DFT results

At the PBE+U level, PbFe2O3 [P21/m] shows an a-axis length of 4.053 Å, a lattice parameter b of 11.92 Å, a lattice parameter c of 4.297 Å and a conventional-cell β of 90.10 deg.
According to GGA-PBEsol, monoclinic iridium cobalt silicide IrCoSi₂ [P2₁, No. 4] (+3.6% (001) biaxial strain) has an a-axis length of 4.732 Å, a lattice parameter b of 4.764 Å, a lattice parameter c of 4.414 Å, a crystallographic density D_x of 10.26 g/cm^3, an average nearest-neighbor distance of 2.358 Å and a d_min(Co–first shell) of 2.290 Å.
At the GGA-PBE level, rhombohedral manganese cobalt tin oxide MnCoSn₂O₆ [R3, No. 146] (+3% (0001) biaxial strain) (remark: not the ground state) shows an a-axis length of 5.550 Å, a lattice parameter c of 13.83 Å, a crystallographic density D_x of 6.040 g/cm^3, an average nearest-neighbor distance of 2.104 Å, a d_min(O–first shell) of 2.097 Å and a maximum first-shell bond length around oxygen of 2.410 Å.
According to GGA-PBEsol, rock-salt AsLa has an a-axis length of 6.110 Å, a crystallographic density D_x of 6.226 g/cm^3, an average nearest-neighbor distance of 3.055 Å, a d_min(La–first shell) of 3.055 Å and a maximum first-shell bond length around lanthanum of 3.055 Å. As measured, it has a = 6.14 Å (rock salt).
According to GGA-PBE, trigonal Ga₂PSb [P3m1, No. 156] (+2% (0001) biaxial strain) has an a-axis length of 4.214 Å, a lattice parameter c of 6.790 Å, a crystallographic density D_x of 4.646 g/cm^3, an average nearest-neighbor distance of 2.490 Å, a d_min(P–first shell) of 2.399 Å and a maximum first-shell bond length around phosphorus of 2.531 Å.
At the GGA-PBE level, rhombohedral Al₂Cs₂O₃S [R3̄m, No. 166] (-0.75% (0001) biaxial strain) shows an a-axis length of 5.795 Å, a lattice parameter c of 17.11 Å, a crystallographic density D_x of 4.004 g/cm^3, an average nearest-neighbor distance of 2.245 Å, a d_min(S–first shell) of 2.371 Å and a maximum first-shell bond length around sulfur of 2.371 Å.
At the GGA-PBEsol level, orthorhombic hafnium titanium oxide HfTi₃O₈ [Cmmm, No. 65] (+1% (001) biaxial strain) shows an a-axis length of 6.616 Å, a lattice parameter b of 6.658 Å, a lattice parameter c of 5.989 Å, a crystallographic density D_x of 5.666 g/cm^3, an average nearest-neighbor distance of 1.959 Å and a d_min(Ti–first shell) of 1.938 Å.
According to GGA-PBEsol, trigonal tantalum chromium vanadium nitride Ta₂CrV₂N₅ [P3m1, No. 156] (+0.5% [0001] uniaxial strain) has an a-axis length of 2.812 Å, a lattice parameter c of 13.58 Å, a crystallographic density D_x of 10.46 g/cm^3, an average nearest-neighbor distance of 2.091 Å, a d_min(N–first shell) of 2.051 Å and a maximum first-shell bond length around nitrogen of 2.192 Å.
According to GGA-PBE, TbNi5Sb [R-3m] has an a-axis length of 4.882 Å and a lattice parameter c of 29.08 Å.
According to GGA-PBE, MgCdO2 [P4/mmm] has an a-axis length of 3.241 Å, a lattice parameter c of 4.580 Å, a crystallographic density D_x of 5.825 g/cm^3 and an average nearest-neighbor distance of 2.290 Å.
At the DFT-LDA level, tetragonal Ni₆SbTe₂ [I4mm, No. 107] shows an a-axis length of 3.739 Å, a lattice parameter c of 18.69 Å, a crystallographic density D_x of 9.270 g/cm^3 and an average nearest-neighbor distance of 2.514 Å.
At the GGA-PBEsol level, K2RbBiCl6 [Fm-3m] (at 1.5 GPa) shows an a-axis length of 11.11 Å, a crystallographic density D_x of 2.833 g/cm^3, an average nearest-neighbor distance of 2.929 Å, a d_min(Rb–first shell) of 2.911 Å, a maximum first-shell bond length around rubidium of 2.911 Å and a ΔV/V of -7.026 %.